DFT results

rSCAN gives zinc-blende aluminum phosphide (F-43m) (+2.4% biaxial strain parallel to (110)) a minimum optical phonon frequency ω_min at the Γ point (imaginary modes negative) of 413.5 cm^-1.